Computed values

- Cu10InSn (C2/m): r²SCAN heat of formation 0.03 eV per atom
- Sc2SeP (R3m, No. 160): GGA-PBEsol ρ(300 K) 29.4 μΩ-cm